DFT results

When Hf₀.₅Zr₀.₅O₂:Sr (Pca2₁, 3.12% cation-site substitution, 1.56% of O sites vacant for charge balance) (film orientation (001), biaxial strain -2%, alloy model: one Zr₁₆Hf₁₅SrO₆₃ SQS, domain state: single, tensor axes: 1 = long axis, 3 = P direction from the fluorite reference) is calculated with LDA (remark: not checked against measurements), the piezoelectric constant e33 is -1.16 C/m², the piezoelectric constant e31 is -0.49 C/m², the piezoelectric constant e32 is -1.78 C/m², the piezoelectric constant e15 is 0.02 C/m² and the piezoelectric constant e24 is 0.80 C/m². When indium- and gadolinium-codoped wurtzite AlN, with 12.5% and 12.5% of cation sites occupied, respectively (stress-free, Al₃₆In₆Gd₆N₄₈ SQS supercell, one configuration, monodomain) is calculated with PBEsol (remark: not checked against measurements), the piezoelectric constant e33 is 1.63 C/m², the piezoelectric constant e31 is -0.67 C/m², the piezoelectric constant e15 is -0.42 C/m² and the piezoelectric constant e31,f of a clamped film is -1.33 C/m². We ran r2SCAN on polar orthorhombic (Pca21) ZrO2 with Sc on 6.25% of the cation sites and compensating vacancies on 1.56% of the O sites ((001) film at -3% biaxial strain, one quasi-random Zr30Sc2O63 cell, single domain, axis 1 the long one and 3 along the polarization as counted from fluorite) (remark: not checked against measurements; functionals disagree widely) and found that its piezoelectric constant e33 is -0.13 C/m². When wurtzite Al0.75Sc0.25N with La on 4.17% of the cation sites (stress-free, one quasi-random Al34Sc12La2N48 cell, single domain) is calculated with r2SCAN (remark: not checked against measurements), the piezoelectric constant e33 is 1.98 C/m², the piezoelectric constant e31 is -0.66 C/m², the piezoelectric constant e15 is -0.36 C/m² and the piezoelectric constant e31,f of a clamped film is -1.61 C/m². We ran LDA on ZrO₂ (Pca2₁) doped with Ti at 12.5% of the cation sublattice (film orientation (001), biaxial strain 0%, alloy model: one Zr₂₈Ti₄O₆₄ SQS, domain state: single, tensor axes: 1 = long axis, 3 = P direction from the fluorite reference) (remark: not checked against measurements) and found that its piezoelectric constant e33 is -2.22 C/m², its piezoelectric constant e31 is -2.33 C/m², its piezoelectric constant e32 is -2.27 C/m², its piezoelectric constant e15 is -0.42 C/m² and its piezoelectric constant e24 is 0.87 C/m². When GaN in the wurtzite structure ((0001) film with ε_xx = ε_yy = +3% in the film plane, single domain) is calculated with r2SCAN (remark: not checked against measurements), the piezoelectric constant e33 is 1.08 C/m², the piezoelectric constant e31 is -0.12 C/m², the piezoelectric constant e15 is -0.12 C/m² and the piezoelectric constant e31,f of a clamped film is -0.38 C/m². When Y-doped wurtzite GaN with Y on 4.17% of cation sites (stress-free, Ga₄₆Y₂N₄₈ SQS supercell, one configuration, monodomain) is calculated with PBEsol (remark: not checked against measurements), the piezoelectric constant e33 is 0.88 C/m², the piezoelectric constant e31 is -0.46 C/m², the piezoelectric constant e15 is -0.31 C/m² and the piezoelectric constant e31,f of a clamped film is -0.71 C/m². We ran r²SCAN+rVV10 on Mg-doped wurtzite ZnS with Mg on 8.33% of cation sites (stress-free, Zn₄₄Mg₄S₄₈ SQS supercell, one configuration, monodomain) (remark: not checked against measurements) and found that its piezoelectric constant e33 is 0.25 C/m², its piezoelectric constant e31 is -0.18 C/m², its piezoelectric constant e15 is -0.14 C/m² and its piezoelectric constant e31,f of a clamped film is -0.26 C/m².